First-principles data

Within a collision-limit estimate on ωB97M-V//PBE0-D3(BJ), the gas-phase reaction PMe2Cl → PMe2 + Cl (remark: not checked against measurements) is found to have a log10 of an upper bound on the high-pressure rate constant in s⁻¹ (200 °C) of -23.0, a log10 of an upper bound on the high-pressure rate constant in s⁻¹ (300 °C) of -16.0 and a log10 of an upper bound on the high-pressure rate constant in s⁻¹ (400 °C) of -11.2.
Within RPBE//r2SCAN+rVV10, the reaction BuSH → SBu* + H* (by S-H scission; BuSH = butanethiol) on Ru(0001) (clean surface) (simulation cell cross-section 1.01 nm²) (remark: r2SCAN+rVV10 missed its lab check on barriers) is found to have an activation barrier (from the adsorbed state) of 0.14 eV and a transition-state energy (relative to the separated reactants) of -0.26 eV.
halite-type ZnO with magnesium replacing 75% of the host cations (σ = 0, single SQS configuration, Mg36Zn12O48) was studied in r2SCAN+rVV10, where its volume per cation site equals 18.66 Å³.
In on Ga's site in alpha-Ga2O3 (R-3c) (neutral, 1e20 defects/cm³, averaged over directions) was studied in PBEsol (partly with r2SCAN force constants) + T-matrix and Boltzmann transport (remark: the same calculation in r2SCAN missed its lab check), where its lattice thermal conductivity at 200 K equals 24.1 W/(m K), its lattice thermal conductivity at 400 K equals 10.5 W/(m K) and its lattice thermal conductivity at 600 K equals 6.90 W/(m K).
oxygen atom at a regular site near the amorphous Al2O3/amorphous InGaZn4O7 interface (2.1 Å into the amorphous Al2O3 from interface 2, total charge +1, reaction: O-H → H on another O, sought towards the channel's middle) was studied in HISS (remark: one path at one site in one model; the products have a lower arrangement; not checked against measurements), where its reverse barrier equals 0.82 eV and its reaction energy (final less initial state) equals -0.59 eV.
The reaction Si-N + NH3 → Si-NH2 + H-N of one molecule with one Si-N bond in a-SiBCN (8 at.% H, Si28B24N54C8H10 supercell) (attack at Si bearing 3 N and 1 C, one 1.67 Å bond chosen as representative, leaving N attached to 3 Si with its other bonds 124° and 140° from it) was studied in PBE0-D3(BJ) on r2SCAN+rVV10 geometries (remark: the glass is a bond-switching model; this glass's gap and easiest reactions may be those of defects), where its computed gap of the cell at Γ (before the molecule comes) equals 3.82 eV and its computed gap of the cell at Γ (with the molecule beside it, before it reacts) equals 3.92 eV.
Within PBE0-D3(BJ), the gas-phase reaction GeF4(SMe2) → GeF4 + Me2S (remark: not checked against measurements) is found to have a bond dissociation enthalpy at 298 K of 46.8 kJ/mol and a reaction entropy at 298 K and 1 bar of 146 J/(mol K).
Within PBE0-D3(BJ) on r2SCAN+rVV10 geometries, one Ne atom in p-OSG (SiCOH) with 2 CH3 per 3 Si (cell composition Si27C18O45H54) (in the limiting constriction of one cell, whose centre lies 2.69 Å from the nearest atom of the undistorted network, shortest contact 2.71 Å for Ne···H) (remark: not checked against measurements; the glass is a bond-switching model; a lower path may be missing; the top is approximate, as no saddle converged) is found to have a barrier to permeation (highest point of the easiest path through the glass, relative to the free gas) of -0.04 eV and a barrier to diffusion (highest point of the easiest path through the glass, relative to the lowest site) of 0.03 eV.
an isolated Mo atom adsorbed on Ir(111) covered by two pseudomorphic Cu overlayers was studied in transition-state theory on RPBE with r2SCAN+rVV10's prefactor (remark: not checked against measurements; the adatom is metastable, as it's lower once it enters or rearranges the surface; functionals disagree on its spin; the added element's arrangement is assumed; the prefactor is assumed, and may be tenfold off), where its rate per path of exchange with a surface atom (25 °C) equals 770000 s⁻¹, its rate per path of exchange with a surface atom (100 °C) equals 1.7e+07 s⁻¹, its rate per path of exchange with a surface atom (250 °C) equals 5.8e+08 s⁻¹ and its rate per path of exchange with a surface atom (400 °C) equals 4.1e+09 s⁻¹.
Within r2SCAN ΔSCF on r2SCAN+rVV10 geometries, a surface Ta atom (bonded to H and 5 N; 0.5 Å below the adsorbate-free surface's top heavy atom) beside reacted H2S (split into SH (on Ta) and H (on Ta)) on distorted cubic TaN(100) without adsorbates (θ = 0.65 nm⁻²) (remark: its lab check passed, but had no case like this; the thin slab distorts; the surface is metastable, as it has a lower form; the slab is probably too thin, so it may be 0.4 eV off; other products may be lower) is found to have a core-level Ta 4f7/2 binding-energy shift (relative to the substrate's own line) of -0.15 eV, an initial-state part of the Ta 4f7/2 shift (relative to the substrate's own line) of -0.32 eV and a final-state (screening) part of the Ta 4f7/2 shift (relative to the substrate's own line) of 0.17 eV.
Within ωB97M-V//ωB97X-D3(BJ), gaseous ZnMe(OSiH3) (name: methyl(siloxo)zinc) is found to have a Zn 4s share of the extra electron's orbital in the relaxed anion of 44 %, a C 2p share of the extra electron's orbital in the relaxed anion of 12 %, a O 2p share of the extra electron's orbital in the relaxed anion of 5 %, a C 2s share of the extra electron's orbital in the relaxed anion of 5 %, a share of the extra electron's orbital in the relaxed anion that lies outside the free atoms' occupied shells of 29 % and a root-mean-square radius of the extra electron's orbital in the relaxed anion of 2.4 Å.
Within RPBE//rev-vdW-DF2, CH2NH2* dissociation into CH2* and NH2* on the Hf/N-terminated HfN(100) surface (remark: not checked against measurements; the program warned about an electronic state) is found to have a reaction energy (each species adsorbed separately) of -0.17 eV.
The reaction SiH2Cl2(g) → SiH2Cl* + Cl* (dissociative adsorption; SiH2Cl goes to the Sn atom and Cl to the Si atom) at the two atoms of one dimer (bare Si and bare Sn) on Si(001)-(2×1):H surface, apart from the reacting sites (periodic surface cell, 2.36 nm²) was studied in r2SCAN+rVV10, where its Si-Sn distance at the transition state (a bond that the reaction forms) equals 2.93 Å, its Cl-Si distance at the transition state (a bond that the reaction forms) equals 2.25 Å, its Si-Cl distance at the transition state (a bond that the reaction breaks) equals 2.36 Å and its lower bound on the transition state's imaginary frequency equals 134 cm-1.
HCl adsorbed on the silicon-terminated (112) face of tetragonal MoSi2 already covered with 4.8 chlorine atoms per square nanometer (cell cross-section 1.24 nm^2) was studied in optB88-vdW//rev-vdW-DF2 (remark: the same calculation in rev-vdW-DF2 missed its lab check on clean surfaces), where its adsorption energy (negative if bound) equals -0.28 eV and its change in adsorption energy from the clean surface (positive if weaker) equals 0.03 eV.
Within RPBE, cesium (Cs) (P63/mmc, no. 194) is found to have a lattice constant a of 5.725 Å and a lattice constant c of 9.318 Å.
A Cl atom (bonded to Al of the surface) of reacted SiH2Cl2 (split into ClH2Si (on Al) and Cl (on Al)) on bare Al(111) slab (θ = 0.91 nm⁻²) was studied in PBEsol ΔSCF on r2SCAN+rVV10 geometries (remark: not checked against measurements; other products may be lower), where its core-level Cl 2p3/2 binding-energy shift (relative to Cl bonded to Si in gaseous SiH2Cl2, after adding the adsorbate-free surface's work function) equals -4.00 eV.